Simulation summary

When Cl_i in Ni3Si [Pm-3m] (most stable site, Cl taken from Cl2 gas) is calculated with RPBE on rescaled r²SCAN geometries (remark: not checked against measurements; the small cell strains the interstitial, raising its energy), the heat of solution without zero-point correction is 6.15 eV and the energy of solution corrected for zero-point vibrations using r2SCAN frequencies is 6.19 eV.